crystal  symmetry  system  method  remark  E$_{a}$ for diffusion, equilibrium c$_{v}$, vs. bulk Ti [eV]
Ti$_{2}$CN  I4$_{1}$/amd  antimony diffusing by the vacancy mechanism, ordered alloy, substitutional on the Ti site, paired with a Ti vacancy  optB86b-vdW on r²SCAN geometries  the same calculation in r2SCAN missed its lab check; diffusion in real samples may be far faster  9.78